Calculated properties

amorphous-phase InGaZnO4, O atom (bonded to 2 In, 1 Ga and 1 Zn; 2.45 Å from the defect) at an O vacancy holding one H (charge -1; as H on metal; the missing O was bonded to 3 In; nearest metals In at 1.9 Å, In at 2.0 Å, In at 2.2 Å, Zn at 3.0 Å and In at 3.1 Å)
functional: DFT-r2SCAN
remark: not checked against measurements; a learned potential made the glass; it may ionize in a larger cell; metals trap two of the electrons, and in HSE06 such forms are almost never as stable as charge +1; without the cell's charged background, about 0.2 eV higher per unit of positive charge; with the core hole its sign may differ
initial-state O 1s binding energy relative to the average for oxygen in the defect-free film: 0.15 eV
O 1s BE shift (initial state only, same atom, defective minus pristine): -0.20 eV

amorphous In-Ga-Zn oxide (In:Ga:Zn = 1:3:6), O atom (bonded to 3 Zn; 3.23 Å from the defect) at an O vacancy (charge 0; the missing O was bonded to 2 Ga and 2 Zn; nearest metals Ga at 1.4 Å, Ga at 1.6 Å, Zn at 2.1 Å, Zn at 2.5 Å and Zn at 3.3 Å)
functional: DFT-r2SCAN
remark: not checked against measurements; a learned potential made the glass; with the core hole its sign may differ
initial-state O 1s binding energy relative to the average for oxygen in the defect-free film: -0.74 eV
O 1s BE shift (initial state only, same atom, defective minus pristine): 0.12 eV

amorphous multicomponent oxide with In, Ga and Zn cations in a mole ratio of 1:1:4, O atom (bonded to 4 Zn; 3.19 Å from the defect) at an O vacancy (charge 0; the missing O was bonded to 4 Zn; nearest metals Zn at 1.5 Å, Zn at 1.8 Å, Zn at 1.9 Å, Zn at 2.8 Å and Zn at 3.3 Å)
functional: DFT-r2SCAN
remark: not checked against measurements; a learned potential made the glass; with the core hole its sign may differ
initial-state O 1s binding energy relative to the average for oxygen in the defect-free film: -0.15 eV
O 1s BE shift (initial state only, same atom, defective minus pristine): -0.11 eV

amorphous multicomponent oxide with In, Ga and Zn cations in a mole ratio of 2:2:1, O atom (bonded to 3 In and 1 Zn; 3.86 Å from the defect) at interstitial H (charge +1; as a hydroxyl; nearest metals Ga at 2.5 Å, Zn at 2.6 Å, In at 2.8 Å, In at 2.8 Å and In at 3.0 Å)
functional: DFT-r2SCAN
remark: not checked against measurements; a learned potential made the glass; without the cell's charged background, about 0.2 eV higher per unit of positive charge; with the core hole its sign may differ
initial-state O 1s binding energy relative to the average for oxygen in the defect-free film: -0.19 eV
O 1s BE shift (initial state only, same atom, defective minus pristine): 0.18 eV

amorphous indium gallium oxide with an atomic In:Ga ratio of 1:5, O atom (neighbours Ga at 1.84 Å (which has 4 O), Ga at 1.85 Å (5 O), Ga at 1.95 Å (5 O)), pristine, quenched model 2
functional: DFT-r2SCAN
remark: not checked against measurements; a learned potential made the glass
initial-state O 1s binding energy relative to the average for oxygen in the defect-free film: 0.33 eV

amorphous Ga-Zn oxide (Ga:Zn = 1:5), O atom (bonded to 1 Ga and 2 Zn; 3.83 Å from the defect) at an O vacancy (charge 0; the missing O was bonded to 4 Zn; nearest metals Zn at 1.6 Å, Zn at 1.7 Å, Zn at 1.7 Å, Zn at 1.9 Å and Zn at 3.7 Å)
functional: DFT-r2SCAN
remark: not checked against measurements; a learned potential made the glass; with the core hole its sign may differ
initial-state O 1s binding energy relative to the average for oxygen in the defect-free film: -0.24 eV
O 1s BE shift (initial state only, same atom, defective minus pristine): -0.04 eV

amorphous-phase In2O3, O atom (bonded to 4 In; 3.79 Å from the defect) at an O vacancy (charge +2; the missing O was bonded to 3 In; nearest metals In at 2.5 Å, In at 2.7 Å, In at 2.8 Å, In at 2.9 Å and In at 3.6 Å)
functional: DFT-r2SCAN
remark: not checked against measurements; a learned potential made the glass; without the cell's charged background, about 0.2 eV higher per unit of positive charge; with the core hole its sign may differ
initial-state O 1s binding energy relative to the average for oxygen in the defect-free film: -0.09 eV
O 1s BE shift (initial state only, same atom, defective minus pristine): 0.09 eV